AgNiO2 (C2/c) / PBEsol / magnetic moment 0.20 μB per atom